First-principles data

Crystal & Space group & Functional & DOS near EF (about ±0.4 eV) [states/eV per atom] \\
\hline
CaCu7O12 & Im-3 & HSE06 hybrid DFT & 0.232 \\